* IrSi2, (111) film, about 10 Å thick, with Ge for the outermost Si: BLYP DOS within ~0.2 eV of E_F 0.522 states/eV per atom